{"formula": "ramsdellite MnO2", "sg": "Pnma", "case": "(100) surface, 13.6 Å film", "xc": "PBE+U", "remark": "not the ground state; doubtful: it includes the strain energy of another functional's geometry", "E_surf [J/m2]": 1.18}
{"formula": "Al4SbAs3", "sg": "P-43m, #215", "case": "neutral Sb-site vacancy (V_Sb), 32-atom supercell, referenced to the pure elements", "xc": "PBEsol+D3(BJ)", "remark": "doubtful: it includes the strain energy of another functional's geometry", "formation enthalpy [eV]": 3.96}
{"formula": "AlN", "sg": "F-43m", "case": "(110) surface, 6.2 Å film", "xc": "r2SCAN", "IP [eV]": 5.91, "expt.": "AlN (P63mc): ionisation energy = 9.5 eV (air-exposed epitaxial film, unchanged after sputter and anneal, synchrotron ARUPS)"}
{"formula": "Zr4Ni7Ge6", "sg": "Im-3m", "xc": "r2SCAN", "remark": "doubtful: it includes the strain energy of another functional's geometry", "formation energy from the elements [eV per atom]": -0.63}